Calculated properties

[MS-B86bl] Au3SnBi3 [R-3], (0001) surface, 11.3 Å film: work function φ = 4.20 eV
[HISS] strontium palladium arsenide (SrPdAs) [#194], (11-20) face, film thickness 6.4 Å: work function φ = 3.35 eV
[HSE06] hafnium titanium nitride (Hf2TiN) [#71], (010) face, film thickness 8.1 Å: work function φ = 3.31 eV
[r2SCAN+D4] silver copper sulfide (AgCuS6) [#12], 2D sheet, 2L: work function φ = 5.15 eV
[PBEsol] Mg3AgCu2 [P4/mmm], (110) surface, 8.8 Å film: work function φ = 3.83 eV
[PBEsol] La3RhPt2Sn3 intermetallic [#189], (10-10) face, film thickness 13.1 Å: work function φ = 2.85 eV
[HSE06] VRuRhZn intermetallic [#216], (110) face, film thickness 6.3 Å: work function φ = 4.55 eV
[r2SCAN+SOC] calcium zirconium phosphide (CaZrP) [#129], (100) face, film thickness 14.4 Å: work function φ = 3.46 eV
[WC] scandium bismuth oxide (Sc2BiO2) [#139], (101) face, film thickness 3.5 Å (remark: doubtful): work function φ = 3.46 eV
[LDA] Y3PtAl3Si2 [P-62m], (10-10) surface, 11.8 Å film: work function φ = 3.19 eV
[LDA] CaZn intermetallic [#221], (110) face, film thickness 10.2 Å: work function φ = 3.25 eV
[PBEsol] MgSc2Au2 [P4/mbm], (100) surface, 11.5 Å film: work function φ = 3.53 eV